low-density a-InGaZnO4 (ρ = 5.53 g/cm³), O atom (bonded to 1 In and 2 Ga; 3.07 Å from the defect) (the lower in coupling of 2 such) at an O vacancy (charge 0; the missing O was bonded to 1 Ga and 2 Zn; nearest metals Ga at 1.4 Å, Zn at 1.8 Å, Ga at 2.9 Å, Zn at 3.1 Å and Ga at 3.8 Å) / LAK on r²SCAN geometries (remark: such values missed their lab check; a learned potential made the glass) / ¹⁷O C_Q 4.75 MHz